formula, symmetry, method, result
Ir2Rh5Co, #139, r²SCAN, elastic stiffness C11 458 GPa; elastic stiffness C12 199 GPa; elastic stiffness C13 205 GPa; elastic stiffness C33 443 GPa; elastic stiffness C44 204 GPa; elastic stiffness C66 203 GPa
La8PtZn2, C2/m, r²SCAN, elastic stiffness C11 55.0 GPa; elastic stiffness C12 32.7 GPa; elastic stiffness C13 29.0 GPa; elastic stiffness C22 54.5 GPa; elastic stiffness C23 29.6 GPa; elastic stiffness C33 54.9 GPa
Ga4Cu3MnY2, #115, r²SCAN, elastic stiffness C11 144 GPa; elastic stiffness C12 65.9 GPa; elastic stiffness C13 79.6 GPa; elastic stiffness C33 142 GPa; elastic stiffness C44 57.6 GPa; elastic stiffness C66 48.8 GPa
WCrYO6, #163, r²SCAN+U, elastic stiffness C11 304 GPa; elastic stiffness C12 137 GPa; elastic stiffness C13 115 GPa; elastic stiffness C33 196 GPa; elastic stiffness C44 81.4 GPa; elastic stiffness C15 20.8 GPa